[DFT (r2SCAN)] NbAu3 (P4/mmm): density = 16.24 g/cm³, mean distance to the nearest neighbour = 2.886 Å, lattice constant a = 2.916 Å, lattice constant c = 8.223 Å, mean distance from the Nb site to its 12 nearest neighbours = 2.890 Å